DFT results

According to Stillinger-Weber (force field), Cd8SSeTe6 in Pmm2 has an atomic volume of 32 Å3/atom.
At the PBEsol level, a (1 1 0) slab of CoPtFeMn in P4mm (4.0-Å-thick slab) shows a mean distance to the closest neighbouring atom of 2.422 angstrom, a z_max − z_min of the slab's atomic positions of 2.088 angstrom and a shortest interatomic distance of 2.300 angstrom.
At the PBE level, Al replacing Ge (Al(Ge)) in Hf₅Ge₃ in P6₃/mcm (doped with 16.7% aluminum) shows a lattice parameter along the a axis of 8.017 angstrom, a c-axis length of 5.587 angstrom, an average bond length at the dopant site (11 nearest neighbors) of 2.946 angstrom and a lattice volume change on a per-atom basis of 0.796 %.
According to PBE, Cu₂Cr₆CN in Fm3̄m has an atomic volume of 11 Å3/atom.